DFT results

| formula | symmetry | functional | ΔEf [eV per atom] |
|---|---|---|---|
| SnCa3H2 | Cmcm | r2SCAN | -0.75 |
| KNiSbO4 | Cm | r2SCAN+U | -1.65 |
| K2SiP2 | Ibam | HSE06 | -0.55 |
| In2BaF8 | C2/m | r2SCAN | -3.22 |
| KYW | C2/m | HSE06 | -2.57 |
| HfBaN2 | P4/nmm | r2SCAN | -1.56 |
| AuNiRb2O4 | Amm2 | r2SCAN | -1.09 |
| Sc2N | R-3m | r2SCAN | -1.42 |
| Y3GeS2 | P-3m1 | r2SCAN | -1.88 |
| beryllium selenide | P63/mmc | r2SCAN+rVV10 | -0.40 |
| SrCaMgAs2 | Cmc21 | r2SCAN+rVV10 | -1.30 |
| CuCa2LiN2 | P42/mnm | r2SCAN+rVV10 | -0.79 |